Calculated properties

bare Mo(110) surface, surface Mo atom (bonded to 10 Mo, and to O and C of the adsorbate; level with the adsorbate-free surface's top heavy atom; one of 3 alike) beside intact adsorbed tricarbonyl(2,3-dimethylbutadiene)ruthenium, at a coverage of 0.89/nm² | r2SCAN on r2SCAN+rVV10 geometries (remark: at best metastable, as a reacted form is lower) | Bader charge of Mo (ground state) 0.30 e | Bader charge of Mo (with the core hole, counting its charge) -0.15 e | range of the initial-state Mo 3d5/2 shifts over the like atoms (highest less lowest) 0.08 eV